Calculated properties

Formula	Symmetry	Case	Method	Remark	Substitutional energy [eV]
perovskite potassium tantalum oxide	-	niobium-for-tantalum substitution, site fraction 1/8	MACE-MPA-0 (machine-learned potential)	-	1.12
Zn2Cd2MgS5	R3m	phosphorus-for-sulfur substitution (site 2 of 5), site fraction 1/20	LDA	doubtful: it includes the strain energy of another functional's geometry	3.35
SnMgSb2	R3m	boron-for-tin substitution, site fraction 1/7	GGA-PBEsol	-	1.96
ZrTa4C5	R-3m	Cl substituting for C (site 2 of 3), 1 in 20	rev-vdW-DF2	doubtful: it includes the strain energy of another functional's geometry	2.25
Sb3AsSe3	R3m	S substituting for As, 1 in 4	PBEsol+D3(BJ)	doubtful: it includes the strain energy of another functional's geometry	0.92
Sc3AlN	Pm-3m	Zn substituting for Al, 1 in 7	SevenNet-l3i5 (machine-learned potential)	-	0.49
ordered Sn0.125Si0.375Ge0.5	Amm2	antimony-for-tin substitution, -2% (001) epitaxial strain, dopant fraction 1/4	PET-MAD-S 1.6 (machine-learned potential)	-	0.31
ordered In0.5Ga0.5Se	P-3m1	germanium-for-gallium substitution, -1.2% (0001) epitaxial strain, dopant fraction 1/8	PBE+D3(BJ)	doubtful	1.38
Y2Te5	P2_1/m	selenium-for-tellurium substitution (site 4 of 5), site fraction 1/20	SevenNet-0 (machine-learned potential)	doubtful: it includes the strain energy of another functional's geometry	-0.38
zinc-blende GaN	F-43m	Si substituting for N, 1 in 16	GGA-PBE	-	4.92
Mg3Zn2O5	R-3m	Al substituting for Zn, 1 in 14	vdW-DF	doubtful: it includes the strain energy of another functional's geometry	-1.76
CsCl-type AlSc	-	palladium-for-aluminum substitution, site fraction 1/16	GGA-PBE	-	-0.70